Q: What does r²SCAN+rVV10 give for (2×1) Ge(100) with H on every dimer atom, one each, plus 1.6 adsorbed HCl per nm² (in-plane supercell area: 1.28 nm2) (remark: a rebuilt layer, which a real surface needn't reach; from a provisional projection)?
A: The mean ICOHP of the intact back bonds to Ge before the modification (surface Ge bonded to 1 Cl of the added atoms) is -5.08 eV and the mean ICOHP of the intact back bonds to Ge after the modification (surface Ge bonded to 1 Cl of the added atoms) is -5.02 eV.

Task: estimate the r²SCAN+rVV10 result for initially bare (110)-oriented rutile GeO2 after a surface uptake of 2.8 × 10¹⁴ HF/cm² (in-plane supercell area: 1.07 nm2) (remark: from a provisional projection; sensitive to the slab's thickness).
Answer: mean ICOHP of the intact back bonds to Ge before the modification (surface O bonded to 1 H of the added atoms) -7.64 eV and mean ICOHP of the intact back bonds to Ge after the modification (surface O bonded to 1 H of the added atoms) -5.24 eV